formula & space group & theory & volume per atom [A^3/atom] \\
\hline
Hf$_3$Mg$_5$ & P4/mmm & r2SCAN & 22.2 \\